1. orthoferrite SmFeO₃ (Pnma, #62): r²SCAN+U Λ50 (r2SCAN+U phonon BTE, 600 K) 24.1 nm, four-phonon contribution to the total scattering rate of heat-carrying phonons at 600 K (BTE, r2SCAN+U) 11.1 %
2. monoclinic Ca₂CrNbO₆ (P2₁/c, #14): r²SCAN+U Λ50 (r2SCAN+U phonon BTE, 600 K) 21.3 nm, four-phonon contribution to the total scattering rate of heat-carrying phonons at 600 K (BTE, r2SCAN+U) 13.0 %
3. orthorhombic Sr₃Fe₂O₅ (Immm, #71): r²SCAN+U Λ50 (r2SCAN+U phonon BTE, 600 K) 9.3 nm, four-phonon contribution to the total scattering rate of heat-carrying phonons at 600 K (BTE, r2SCAN+U) 12.6 %
4. monoclinic ZrVO₄ (P2/c, #13): r²SCAN+U Λ50 (r2SCAN+U phonon BTE, 600 K) 9.7 nm, four-phonon contribution to the total scattering rate of heat-carrying phonons at 600 K (BTE, r2SCAN+U) 7.5 %